Relaxed structures from a DFT study of CH3O adsorbed on Mo(321) precovered with 1.2 C6H6 per nm²

They can include metastable forms and reference structures, such as a clean host or a free molecule. Learned potentials proposed many of the starting structures, and made any amorphous part.

A slab (C13H15Mo99O), relaxed in rev-vdW-DF2 with the first 45 atoms held:
128
Lattice="13.6343 0 0 -5.9991 12.2436 0 0 0 25" pbc="T T F"
Mo 0 0 6
Mo 2.363 1.36 6
Mo 4.727 2.721 6
Mo 7.09 4.081 6
Mo 9.453 5.442 6
Mo -1.818 6.802 6
Mo 0.545 8.162 6
Mo 2.909 9.523 6
Mo 5.272 10.883 6
Mo 9.271 0.291 6.841
Mo 11.635 1.652 6.841
Mo 0.364 3.012 6.841
Mo 2.727 4.373 6.841
Mo 5.09 5.733 6.841
Mo 7.453 7.093 6.841
Mo -3.818 8.454 6.841
Mo -1.454 9.814 6.841
Mo 0.909 11.175 6.841
Mo 4.908 0.583 7.683
Mo 7.272 1.943 7.683
Mo 9.635 3.304 7.683
Mo -1.636 4.664 7.683
Mo 0.727 6.025 7.683
Mo 3.09 7.385 7.683
Mo 5.454 8.745 7.683
Mo 7.817 10.106 7.683
Mo -3.454 11.466 7.683
Mo 0.545 0.875 8.525
Mo 2.909 2.235 8.525
Mo 5.272 3.595 8.525
Mo 7.635 4.956 8.525
Mo 9.998 6.316 8.525
Mo -1.272 7.677 8.525
Mo 1.091 9.037 8.525
Mo 3.454 10.397 8.525
Mo 5.817 11.758 8.525
Mo 9.817 1.166 9.366
Mo 12.18 2.526 9.366
Mo 0.909 3.887 9.366
Mo 3.272 5.247 9.366
Mo 5.636 6.608 9.366
Mo 7.999 7.968 9.366
Mo -3.272 9.328 9.366
Mo -0.909 10.689 9.366
Mo 1.454 12.049 9.366
Mo 3.085 0.111 10.218
Mo 5.456 1.473 10.225
Mo 7.818 2.835 10.211
Mo 10.181 4.197 10.205
Mo -1.09 5.563 10.22
Mo 1.28 6.911 10.215
Mo 3.643 8.276 10.21
Mo 6.001 9.633 10.225
Mo -5.281 11.003 10.212
Mo 12.381 0.412 11.047
Mo 3.476 3.13 11.039
Mo 5.833 4.49 11.037
Mo 4.031 11.295 11.042
Mo 1.099 1.775 11.089
Mo 8.196 5.854 11.086
Mo -3.062 7.217 11.063
Mo -0.7 8.585 11.071
Mo 1.673 9.944 11.071
Mo 8.005 0.691 11.874
Mo 10.375 2.049 11.867
Mo -0.906 3.429 11.926
Mo 1.458 4.774 11.881
Mo 3.84 6.128 11.875
Mo 6.193 7.502 11.932
Mo 8.569 8.878 11.899
Mo -2.734 10.216 11.862
Mo -0.37 11.581 11.916
Mo 3.634 0.987 12.741
Mo 6.038 2.303 12.752
Mo 8.351 3.698 12.77
Mo 10.738 5.085 12.776
Mo -0.495 6.407 12.795
Mo 1.848 7.768 12.757
Mo 4.2 9.19 12.77
Mo 6.579 10.488 12.766
Mo -4.707 11.866 12.788
Mo 1.627 2.641 13.451
Mo 4.002 4.052 13.538
Mo 8.729 6.712 13.483
Mo -2.566 8.072 13.472
Mo -0.228 9.4 13.455
Mo 2.126 10.794 13.461
Mo 4.541 12.229 13.53
Mo 12.882 1.212 13.625
Mo 6.352 5.271 13.624
Mo 6.787 8.308 14.243
Mo 6.215 0.182 14.282
Mo 8.559 1.469 14.315
Mo 10.833 3.041 14.251
Mo -0.306 4.239 14.263
Mo 2.043 5.575 14.323
Mo 4.314 7.146 14.251
Mo -4.472 9.725 14.254
Mo -2.232 11.051 14.312
C 11.731 0.227 15.644
C 5.203 4.32 15.639
C 10.289 0.535 15.846
C 3.763 4.632 15.85
O -1.133 11.995 15.83
C 12.753 1.232 15.863
H 5.498 3.291 15.859
C 6.23 5.325 15.854
H 6.025 11.439 15.854
C 12.332 2.614 16.102
C 5.81 6.706 16.107
H 0.095 0.907 16.237
C 9.941 1.928 16.221
H 7.203 5 16.235
C 3.418 6.028 16.217
H 3.779 1.456 16.357
H 3.21 3.842 16.372
H 3.739 11.981 16.358
C 10.976 2.9 16.466
H -0.522 3.313 16.472
C 4.457 6.996 16.469
H 6.593 7.401 16.477
H 2.467 6.2 16.749
C 4.333 0.625 16.83
H 8.991 2.093 16.758
H 10.727 3.856 16.933
H 4.207 7.948 16.942
H 5.16 1.031 17.435
H 3.652 0.059 17.484

A slab (C13H15Mo99O), relaxed in rev-vdW-DF2 with the first 45 atoms held:
128
Lattice="13.6343 0 0 -5.9991 12.2436 0 0 0 25" pbc="T T F"
Mo 0 0 6
Mo 2.363 1.36 6
Mo 4.727 2.721 6
Mo 7.09 4.081 6
Mo 9.453 5.442 6
Mo -1.818 6.802 6
Mo 0.545 8.162 6
Mo 2.909 9.523 6
Mo 5.272 10.883 6
Mo 9.271 0.291 6.841
Mo 11.635 1.652 6.841
Mo 0.364 3.012 6.841
Mo 2.727 4.373 6.841
Mo 5.09 5.733 6.841
Mo 7.453 7.093 6.841
Mo -3.818 8.454 6.841
Mo -1.454 9.814 6.841
Mo 0.909 11.175 6.841
Mo 4.908 0.583 7.683
Mo 7.272 1.943 7.683
Mo 9.635 3.304 7.683
Mo -1.636 4.664 7.683
Mo 0.727 6.025 7.683
Mo 3.09 7.385 7.683
Mo 5.454 8.745 7.683
Mo 7.817 10.106 7.683
Mo -3.454 11.466 7.683
Mo 0.545 0.875 8.525
Mo 2.909 2.235 8.525
Mo 5.272 3.595 8.525
Mo 7.635 4.956 8.525
Mo 9.998 6.316 8.525
Mo -1.272 7.677 8.525
Mo 1.091 9.037 8.525
Mo 3.454 10.397 8.525
Mo 5.817 11.758 8.525
Mo 9.817 1.166 9.366
Mo 12.18 2.526 9.366
Mo 0.909 3.887 9.366
Mo 3.272 5.247 9.366
Mo 5.636 6.608 9.366
Mo 7.999 7.968 9.366
Mo -3.272 9.328 9.366
Mo -0.909 10.689 9.366
Mo 1.454 12.049 9.366
Mo 3.085 0.113 10.215
Mo 5.458 1.47 10.221
Mo 7.814 2.839 10.209
Mo 10.18 4.191 10.215
Mo -1.094 5.562 10.22
Mo 1.28 6.914 10.215
Mo 3.645 8.28 10.212
Mo 6.001 9.641 10.224
Mo -5.278 11.002 10.211
Mo 3.476 3.131 11.033
Mo 5.834 4.49 11.037
Mo 12.376 0.425 11.086
Mo 1.106 1.779 11.069
Mo 8.194 5.853 11.09
Mo -3.064 7.213 11.062
Mo -0.704 8.585 11.07
Mo 1.672 9.945 11.074
Mo 4.036 11.307 11.067
Mo 8.022 0.689 11.881
Mo 10.36 2.073 11.872
Mo -0.912 3.445 11.918
Mo 1.456 4.769 11.872
Mo 3.838 6.125 11.871
Mo 6.194 7.5 11.932
Mo 8.566 8.873 11.899
Mo -2.737 10.215 11.858
Mo -0.377 11.58 11.909
Mo 3.633 0.986 12.737
Mo 6.025 2.309 12.74
Mo 8.351 3.718 12.774
Mo 10.732 5.067 12.797
Mo -0.501 6.411 12.785
Mo 1.848 7.763 12.756
Mo 4.19 9.169 12.77
Mo 6.575 10.476 12.761
Mo -4.696 11.855 12.779
Mo 1.608 2.636 13.448
Mo 12.911 1.276 13.526
Mo 4.002 4.047 13.531
Mo 8.725 6.711 13.483
Mo -2.572 8.065 13.473
Mo -0.236 9.401 13.453
Mo 2.111 10.778 13.454
Mo 6.346 5.263 13.64
Mo 4.543 12.163 13.598
Mo -0.31 4.289 14.245
Mo 6.782 8.306 14.245
Mo 6.182 0.188 14.273
Mo 8.478 1.534 14.272
Mo 10.866 2.929 14.287
Mo 2.027 5.566 14.313
Mo 4.319 7.132 14.251
Mo -4.469 9.714 14.254
Mo -2.237 11.056 14.312
C 12.186 0.303 15.622
C 5.185 4.299 15.646
H 7.102 11.946 15.678
C 3.746 4.611 15.846
C 4.943 11.832 15.802
O -1.144 12.005 15.836
H 5.477 3.268 15.858
C 6.213 5.3 15.869
C 9.744 0.338 16.006
C 12.267 1.707 15.999
H 4.962 10.765 16.024
C 5.795 6.681 16.119
C 9.792 1.792 16.238
C 3.399 6.006 16.21
H -0.395 2.092 16.323
H 7.185 4.973 16.252
H 3.717 1.436 16.356
C 11.095 2.42 16.418
H 3.187 3.821 16.359
H 2.875 12.027 16.37
C 4.439 6.973 16.469
H 6.576 7.375 16.492
H 2.446 6.179 16.74
C 4.314 0.637 16.831
H 8.967 2.235 16.811
H 4.188 7.922 16.948
H 11.191 3.293 17.067
H 5.138 1.089 17.406
H 3.67 0.061 17.514

A slab (C13H15Mo99O), relaxed in rev-vdW-DF2 with the first 45 atoms held:
128
Lattice="13.6343 0 0 -5.9991 12.2436 0 0 0 25" pbc="T T F"
Mo 0 0 6
Mo 2.363 1.36 6
Mo 4.727 2.721 6
Mo 7.09 4.081 6
Mo 9.453 5.442 6
Mo -1.818 6.802 6
Mo 0.545 8.162 6
Mo 2.909 9.523 6
Mo 5.272 10.883 6
Mo 9.271 0.291 6.841
Mo 11.635 1.652 6.841
Mo 0.364 3.012 6.841
Mo 2.727 4.373 6.841
Mo 5.09 5.733 6.841
Mo 7.453 7.093 6.841
Mo -3.818 8.454 6.841
Mo -1.454 9.814 6.841
Mo 0.909 11.175 6.841
Mo 4.908 0.583 7.683
Mo 7.272 1.943 7.683
Mo 9.635 3.304 7.683
Mo -1.636 4.664 7.683
Mo 0.727 6.025 7.683
Mo 3.09 7.385 7.683
Mo 5.454 8.745 7.683
Mo 7.817 10.106 7.683
Mo -3.454 11.466 7.683
Mo 0.545 0.875 8.525
Mo 2.909 2.235 8.525
Mo 5.272 3.595 8.525
Mo 7.635 4.956 8.525
Mo 9.998 6.316 8.525
Mo -1.272 7.677 8.525
Mo 1.091 9.037 8.525
Mo 3.454 10.397 8.525
Mo 5.817 11.758 8.525
Mo 9.817 1.166 9.366
Mo 12.18 2.526 9.366
Mo 0.909 3.887 9.366
Mo 3.272 5.247 9.366
Mo 5.636 6.608 9.366
Mo 7.999 7.968 9.366
Mo -3.272 9.328 9.366
Mo -0.909 10.689 9.366
Mo 1.454 12.049 9.366
Mo 3.087 0.113 10.22
Mo 5.452 1.476 10.219
Mo 7.817 2.832 10.225
Mo 10.179 4.196 10.223
Mo -1.09 5.556 10.211
Mo 1.273 6.923 10.208
Mo 3.637 8.281 10.219
Mo 6.005 9.63 10.215
Mo -5.267 10.997 10.208
Mo 1.118 1.771 11.038
Mo 3.472 3.134 11.043
Mo 8.199 5.848 11.039
Mo -3.074 7.21 11.04
Mo 12.401 0.415 11.069
Mo 5.828 4.496 11.091
Mo -0.714 8.57 11.083
Mo 1.662 9.947 11.066
Mo 4.026 11.307 11.068
Mo 8.005 0.708 11.921
Mo 10.377 2.067 11.893
Mo -0.902 3.415 11.877
Mo 1.466 4.769 11.864
Mo 3.819 6.153 11.926
Mo 6.188 7.493 11.881
Mo 8.562 8.848 11.874
Mo -2.72 10.222 11.924
Mo -0.364 11.579 11.858
Mo 10.764 5.042 12.746
Mo 3.683 0.957 12.762
Mo 5.991 2.324 12.771
Mo 8.387 3.709 12.777
Mo -0.55 6.427 12.767
Mo 1.831 7.806 12.778
Mo 4.234 9.127 12.791
Mo 6.569 10.487 12.761
Mo -4.705 11.904 12.772
Mo 12.858 1.254 13.463
Mo 1.633 2.696 13.519
Mo 6.351 5.358 13.454
Mo 8.732 6.776 13.535
Mo -0.176 9.463 13.471
Mo 2.149 10.776 13.459
Mo 4.492 12.121 13.48
Mo 3.97 3.931 13.626
Mo -2.561 8.003 13.624
Mo 10.932 2.868 14.233
Mo 1.928 5.739 14.247
Mo 6.18 0.204 14.334
Mo 8.59 1.542 14.284
Mo -0.34 4.194 14.307
Mo 4.424 6.96 14.26
Mo 6.767 8.293 14.322
Mo -4.603 9.86 14.252
Mo -2.095 11.049 14.257
C 2.82 2.882 15.631
C 9.932 7.04 15.643
H 3.1 1.843 15.823
C 1.385 3.204 15.839
C 8.492 7.346 15.848
O 7.307 1.04 15.876
C 3.86 3.869 15.855
H 10.227 6.009 15.857
C -2.681 8.049 15.853
C 3.454 5.254 16.09
C -3.103 9.431 16.101
H 4.834 3.531 16.223
C 1.05 4.601 16.21
H -1.702 7.728 16.224
C 8.142 8.739 16.218
H 0.822 2.412 16.343
H 7.941 6.549 16.36
C 2.102 5.56 16.452
H 4.242 5.946 16.454
C -4.458 9.713 16.469
H -2.323 10.128 16.474
H 7.189 8.909 16.749
H 0.109 4.776 16.759
H 1.87 6.513 16.933
H -4.712 10.664 16.941
H 2.281 11.841 17.038
C 7.656 0.5 17.155
H 6.738 0.239 17.705
H 8.216 1.257 17.724
